compound & space group & case & method & remark & d(Ge–Te) of the most stretched bond at shear strain γ = 4.4% [Å] \\
\hline
GeTe (germanium(II) telluride) & R3m, no. 160 & polar rhombohedral phase, resolved shear on (01$\bar{1}$$\bar{1}$) in [10$\bar{1}$1], other stresses zero & DFT-r2SCAN & past the peak, where the crystal may have given way & 2.916 \\